DFT results

Crystal & System & Functional & Bond length averaged over the stretching bonds [Å] & Bond-projected interatomic force constant in Cartesian coordinates [eV/Å²] & Contrib. of named motion to band [%] \\
\hline
SiO₂(101) (α-cristobalite, 4.9 single silanols/nm²) & band of the Si-O stretch of O bonded to Hf and Si (mixed with the Hf-O stretch of O bonded to Hf and Si; one mode per cell) at the reacting site before the step O-HfBr3* + H2O → O-HfBr2(OH)* + HBr (earlier: HfBr4 binds at O-H and loses Br as HBr), 1.6 nm² surface cell & r2SCAN+rVV10 & 1.621 & 22.9 & 53 \\